formula & symmetry & system & method & theoretical E_gap [eV] \\
\hline
orthorhombic WNi₂ & Immm & (110) face, 6.4-Å-thick slab & HSE06 & 0.00 \\